First-principles data

Q: What does r2SCAN+rVV10 on rescaled rev-vdW-DF2 geometries give for near-surface H out-diffusion in Cu(111) (the most weakly bound atom of an adsorbed layer of 15.8 H atoms/nm² (8 per cell), with the others left on the surface, from its most stable site up to 2.15 Å deep to that on the surface) (remark: not checked against measurements; metastable, as a structure with another adatom moved lies lower)?
A: The overall classical barrier height (ZPE excluded) is 0.12 eV.

Task: estimate the r2SCAN molecular dynamics result for a PKA on the N sublattice of aluminum nitride AlN (space group No. 186) (wurtzite structure, bonded to 4 Al, 192-atom cell at 0 K, kicked about 3° off [000-1], 3° from pointing at a bonded neighbour, on a line that passes 0.1 Å from the Al atom 1.9 Å ahead).
Answer: greatest distance of the primary recoil atom from its original site for an initial kinetic energy of 35.7 eV 1.46 Å, greatest distance of the primary recoil atom from its original site for an initial kinetic energy of 42.8 eV 1.52 Å, greatest distance of the primary recoil atom from its original site for an initial kinetic energy of 51.4 eV 1.57 Å, greatest distance of the primary recoil atom from its original site for an initial kinetic energy of 61.6 eV 1.63 Å, greatest distance of the primary recoil atom from its original site for an initial kinetic energy of 74 eV 1.70 Å and greatest distance of the primary recoil atom from its original site for an initial kinetic energy of 88.7 eV 1.84 Å

Q: What does rev-vdW-DF2 give for atomic H adsorbed on Mo(110) precovered with 1.7 PhEt per nm² (1.75 nm² cell, PhEt: ethylbenzene) (remark: the search may have missed a lower arrangement of the layer)?
A: The minimum bond length from adsorbed-species hydrogen to surface molybdenum is 1.94 Å.

Task: estimate the r2SCAN+rVV10 result for PCl₃ on fluorinated α-Al₂O₃(0001) with 15.3 bridging F/nm² (coverage 0.73 per nm², intact).
Answer: adsorption-induced deformation energy of the surface 0.00 eV, adsorbate strain energy (distortion/interaction analysis) 0.00 eV, adsorbate-surface interaction energy E_int at the adsorbed geometry -0.31 eV, nonlocal dispersion contribution to the adsorption energy -0.25 eV, zero-point energy change upon adsorption (ΔZPE) 0.01 eV and highest harmonic ν̃ of the adsorbate 503 cm^-1

Q: What does r2SCAN+rVV10 give for bis(ethylcyclopentadienyl)ruthenium adsorbed on monoclinic HfO₂(1̄11) chlorinated to 2.3 Cl/nm² at terminal sites and 6.9 Cl/nm² at bridging sites (1.31 nm² cell) (remark: includes the strain of a crowded layer)?
A: The minimum interatomic distance between C of the adsorbed molecule and Cl of the substrate surface is 3.13 Å and the adsorbate net charge from Bader analysis is 0.01 e.

Task: estimate the LAK on r2SCAN geometries result for a Ga atom (bonded to 4 O; 3.80 Å from the defect) at interstitial H (charge -1; as a hydroxyl; nearest metals Zn at 2.6 Å, In at 2.6 Å, In at 2.7 Å, Ga at 3.0 Å and In at 3.4 Å) in amorphous InGaZnO₄ generated with a cooling rate of 270 K/ps (remark: such values missed their lab check; a learned potential made the glass; metals trap two of the electrons, and in HSE06 such forms are almost never as stable as charge +1).
Answer: gallium-71 quadrupolar coupling C_Q -15.4 MHz

Task: estimate the HISS result for an In-vacancy complex in Si (net spin 1 μB at charge 0 and 2 μB at charge -1) (remark: it has rearranged away from the named sites; the spin is unsure; this method missed its lab check).
Answer: (0/-) acceptor level above the valence band 0.69 eV and (0/-) acceptor level below the conduction band 0.73 eV

Q: What does transition-state theory on optB88-vdW//r2SCAN+rVV10 give for the reaction Hf(NEtMe)4 → C12H31HfN4* + H* (by C-H scission; Hf(NEtMe)4 = tetrakis(ethylmethylamido)hafnium) at a full inhibitor layer of trimethoxy(propyl)silane (bound by Si(nPr)(OMe)3 → SiC5H13O2* + CH2O* + ½ H2; 2.0 per nm²) on bare tungsten(110) (1.48 nm² cell, gas at 10 Pa) (remark: not checked against measurements; a product has no bond to the surface, and might desorb; an unconfirmed saddle; the inhibitors move aside, over an unknown barrier; with estimated vibrations)?
A: The log10(k_rev/s⁻¹) at 250 °C is 8.8.

Q: What does B3LYP-D4/C-PCM with no outer waters give for aqueous [TiO(C7H3NO4)(H2O)3] (pentagonal bipyramidal, singlet, ligand bound by 2 carboxyl O and 1 ring N; ligand, in any protonation state: dipicolinate)?
A: The highest vibrational wavenumber in the harmonic approximation is 3838 cm^-1.

Task: estimate the ωB97M-V//ωB97X-D3(BJ) result for the gas-phase abstraction TiCpCl3 + H → TiCpCl2 + HCl.
Answer: Eckart tunneling coefficient of the highest-lying transition state at 100 °C 4.6, Eckart tunneling coefficient of the highest-lying transition state at 200 °C 2.5, Eckart tunneling coefficient of the highest-lying transition state at 300 °C 1.9 and Eckart tunneling coefficient of the highest-lying transition state at 400 °C 1.6

Q: What does r2SCAN+rVV10//rev-vdW-DF2 give for SiF₃I/NiSi(010) (Ni/Si-terminated, axis convention b < a < c) (remark: the same calculation in rev-vdW-DF2 missed its lab check)?
A: The Ead (negative = bound) is -0.47 eV and the energy of formation from HF(g), SiH₄(g), HI(g) and H₂(g) is -5.20 eV.

Q: What does HSE06 on r2SCAN geometries give for a Zn atom (bonded to 5 O; 3.84 Å from the defect) at interstitial H (charge -1; as H on metal; nearest metals Zn at 1.6 Å, Zn at 1.8 Å, Zn at 1.9 Å, Zn at 3.3 Å and Zn at 3.4 Å) in amorphous GaZnO_x (Ga/Zn = 1/5) (remark: such values missed their lab check; a learned potential made the glass; usually not the lowest form at this charge)?
A: The ⁶⁷Zn C_Q is -16.9 MHz.

Q: What does r2SCAN on HSE06 geometries give for C substituting for Si neighboring Al substituting for Si in low quartz (SiO₂) (charge +1, spin 1, about C1 symmetry)?
A: The net spin magnetization summed over all Al sites is -0.01 electrons, the net spin magnetization summed over all C sites is 0.00 electrons, the net spin magnetization summed over all O sites is 2.04 electrons and the net spin magnetization summed over all Si sites is -0.03 electrons.

Task: estimate the r2SCAN+rVV10 result for one Nb atom on free-standing pristine monolayer GaS (remark: not checked against measurements; the top is a crossing of two electronic states; a trap on the path costs more to leave; the highest hop lies on one face, not in the crossing).
Answer: activation energy for penetration of the sheet from the site where it lands 0.11 eV

Task: estimate the PBEsol on r2SCAN+rVV10 geometries result for Ruddlesden-Popper Ca4Hf3O10 (stress-free, space group P21/c, the ideal Ruddlesden-Popper cell's axes a ≤ b) (remark: not checked against measurements; the Ruddlesden-Popper cell can't hold tilts that may lower it).
Answer: ⟨Z*aa⟩ of Ca 2.37 e, bb component of the Born effective charge tensor averaged over Ca sites 2.37 e, Born effective charge along c averaged over all Ca ions 2.47 e, ⟨Z*aa⟩ of Hf 5.57 e, bb component of the Born effective charge tensor averaged over Hf sites 5.57 e and Born effective charge along c averaged over all Hf ions 5.23 e

Task: estimate the rev-vdW-DF2//r2SCAN+rVV10 result for Hf(OtBu)4 adsorbed on β-Si3N4(0001) with 6.0 NH2 and 6.0 NH per nm² (coverage 0.67 per nm², intact) (remark: not checked against measurements).
Answer: energy of adsorption, negative when adsorption is favorable -0.78 eV

Q: What does PBE0-D3(BJ)//ωB97X-D3(BJ) give for the product complex of the gas-phase ligand exchange Rh(C2H4)2(acac) + AlH3 → RhH(C2H4)2 + AlH2(acac) (singlet; acac: acetylacetonate) (remark: not checked against measurements)?
A: The enthalpy at 298 K with respect to the infinitely separated reactants is -261.0 kJ mol⁻¹.

Q: What does ωB97M-V//ωB97X-D3(BJ) give for gaseous RhF2 (name: rhodium difluoride)?
A: The Rh 4d contribution to the orbital from which the electron is removed in vertical ionisation is 53 %, the Rh 5s contribution to the orbital from which the electron is removed in vertical ionisation is 23 %, the F 2p contribution to the orbital from which the electron is removed in vertical ionisation is 20 %, the residual weight of the vertically ionized orbital after projecting out the occupied free-atom shells is 4 % and the hole-orbital RMS radius (vertical ionisation) is 1.3 Å.

Task: estimate the ωB97M-V//ωB97X-D3(BJ) result for the gas-phase dissociation TeHEt → TeEt + H (remark: not checked against measurements).
Answer: BDE(0 K) 2.68 eV

Q: What does transition-state theory on r2SCAN+rVV10 give for 2,2,6,6-tetramethyl-3,5-heptanedione (enol) adsorbed on bare TiN(100) slab (1.78 nm² cell, gas at 10 Pa) (remark: not checked against measurements)?
A: The log10 θeq of the intact molecule at 250 °C, neglecting reactions is 0.0.

Q: What does r2SCAN+rVV10 give for Al- and F-doped o-HfO₂ (Pca2₁), Al on 6.25% of cation sites and F on 3.12% of anion sites (stress-free, one quasi-random Hf30Al2O62F2 cell) (remark: not checked against measurements)?
A: The orientationally averaged ε∞ is 4.58.

Q: What does rev-vdW-DF2 give for Ru(tmm)(CO)3 adsorbed on Ru(0001) precovered with 7.5 NH per nm² (1.59 nm² cell, tmm: trimethylenemethane)?
A: The nearest-neighbor distance from adsorbate Ru to surface Ru is 2.74 Å, the minimum bond length from adsorbed-species carbon to surface ruthenium is 2.10 Å, the minimum bond length from adsorbed-species hydrogen to surface ruthenium is 1.89 Å, the minimum bond length from adsorbed-species oxygen to surface ruthenium is 2.17 Å, the r_max(Ru–C), adsorbate-internal bonds is 2.29 Å and the longest C-C bond length in the adsorbate is 1.50 Å.

Q: What does ωB97M(2)//PBE0-D3(BJ) give for the gas-phase reaction Ir(allyl)(C2H4)2 + NH3 → Ir(NH2)(C2H4)2 + propene (remark: not checked against measurements; the saddle lies below the separated products; the barrier from the reactants' complex may be much higher)?
A: The ΔH^‡ at 298 K for one step, referenced to isolated reactants is 112.3 kJ mol⁻¹.

Q: What does ωB97M-V//ωB97X-D3(BJ) give for the gas-phase H-loss channel [CF₃CHFCHF₂]⁺ → [CHF₂CFCF₃]⁺ + H (parent molecule: 1,1,1,2,3,3-hexafluoropropane) (remark: not checked against measurements)?
A: The reaction energy for dissociation at 0 K is 2.19 eV.